BeSiP2 (space group Pna21) by HSE06 => min. optical phonon freq. at Γ (imag. as negative) 137.1 1/cm
Pb3ZnS2Se2 (space group R3m, No. 160) by HSE06 (remark: without LO-TO splitting) => ω_max(Γ) 243 1/cm
MgTaN2 (space group I4_1/amd, No. 141) by HSE06 (remark: without LO-TO splitting) => ω_max(Γ) 602 1/cm
SrOF (space group C2/m, No. 12) by r2SCAN => avg. NN distance at the Sr site (8 neighbors) 2.534 Å
W2Ti4C5Si (space group P3m1, No. 156), cell parameters taken from W2Mo4C5Si by r2SCAN => avg. NN distance r_NN 2.190 Å, d_avg (Ti site to first-shell neighbours) 2.192 Å
NbCoGa2 (space group P4/mmm, No. 123), ε_[100] = -2%, uniaxial by PBEsol => net magnetization 0.07 μB per atom
B1 AlN, (110)-plane biaxial strain: -3%, cell clamped out of plane by LDA => E_strained − E_unstrained 37.22 meV/atom, average in-plane stress (tensile positive) -25.68 GPa
InAl5As6 (space group P3m1, No. 156) by PET-OMat-S (machine-learned potential) => formation enthalpy -0.42 eV per atom
Mo2GeSi3 (space group C2, No. 5), cell parameters taken from Ti2GeSi3 by optB88-vdW => DOS within ~0.2 eV of E_F 0.145 states/eV per atom
CsRb3I8 (space group Cm, No. 8) by HSE06 => calculated min. direct gap 1.756 eV
CaZr2Pt2 (space group I4/mmm) by HSE06 => min. optical phonon freq. at Γ (imag. as negative) 106.1 1/cm
Sr4CdS5 (space group I4/mmm, No. 139) by PBEsol => hole eff. mass (directional harmonic avg.) 0.623 m_0, G_Hill 32.96 GPa, E_VRH 82.55 GPa, C11 96.53 GPa, C12 44.41 GPa
V5Mo2 (space group I4/mmm, No. 139) by HSE06 (remark: without LO-TO splitting) => ω_max(Γ) 308 1/cm
AgTlS (space group Pnma, No. 62) by mBJ => calculated electronic band gap 0.95 eV
MgZn3O4 (space group P-43m, No. 215) by PET-MAD-S 1.6+D3(BJ) (machine-learned potential) => volume per atom 11.7 Å3/atom
Ga2Te5 (space group Cmc2_1, No. 36) by rVV10 => effective mass of electrons 0.21 m_0